First-principles data

Cu₂MgO₄ (copper magnesium oxide) (space group I4₁/a), neutral oxygen monovacancy (VO), μ_O at the O-rich limit / r2SCAN / defect formation enthalpy ΔHf: 1.8 eV
Co₃Al₃Si₄ (cobalt aluminum silicide) (space group Im3̄m), neutral cobalt monovacancy (VCo), μ_Co at the Co-rich limit / r2SCAN / defect formation enthalpy ΔHf: 2.5 eV
Ba₂CoB₆O₁₂ (space group R3̄), neutral barium monovacancy (VBa), μ_Ba at the Ba-rich limit / r2SCAN+U / defect formation enthalpy ΔHf: 9.0 eV
VMoO5 (space group P4/n), neutral O vacancy, site 2c at 0.25 0.25 0.73, O-rich / r2SCAN+U+rVV10 / defect formation enthalpy ΔHf: 2.7 eV
CaAl₂SiO₆ (space group Cc), neutral calcium monovacancy (VCa), μ_Ca at the Ca-rich limit / r2SCAN / defect formation enthalpy ΔHf: 10.4 eV
NiTi₃S₆ (nickel titanium sulfide) (space group R3̄), neutral nickel monovacancy (VNi), μ_Ni at the Ni-rich limit / r2SCAN / defect formation enthalpy ΔHf: 0.5 eV
CoIr₇ intermetallic (space group Fm3̄m), neutral iridium monovacancy (VIr), 24d site (0, 0.25, 0.25), Ir-rich conditions / r2SCAN / defect formation enthalpy ΔHf: 2.1 eV
VNiSi (vanadium nickel silicide) (space group Pnma), neutral silicon monovacancy (v_Si), μ_Si at the Si-rich limit / r2SCAN / defect formation enthalpy ΔHf: 3.5 eV